Σ = 3 (111) symmetric tilt boundary about [1-10] in bcc tungsten decorated with interstitial oxygen, boundary area 0.17 nm² per oxygen atom, laterally clamped tension normal to the boundary at 0 K, bicrystal with 30 sites, least width 4.5 Å, boundary spacing 14 Å, clean bicrystal length as gauge length, tension counted positive; GGA-PBEsol; normal stress (at 0% strain): -4.1 GPa; normal stress (at 3% strain): 9.3 GPa; normal stress (at 6% strain): 18.5 GPa; normal stress (at 7.5% strain): 21.5 GPa; normal stress (at 8.25% strain): 22.8 GPa; normal stress (at 9% strain): 15.7 GPa
CH3NCH2 adsorbed on Ni(111); optB88-vdW//rev-vdW-DF2 (remark: the same calculation in rev-vdW-DF2 missed its lab check); adsorption energy (negative if bound): -1.32 eV; formation energy (against CH4(g), NH3(g) and H2(g)): 1.73 eV